At the r2SCAN meta-GGA level, Y in hcp Ru at the symmetric tilt grain boundary with boundary plane (10-12) and rotation axis [1-210] (solute swapped for a Ru atom 1.9 Å from the plane of the boundary, one per 0.69 nm² of boundary area) (remark: this method missed its lab check) shows a ΔE_seg (bulk Ru substitutional reference, negative = exothermic segregation) of -0.28 eV.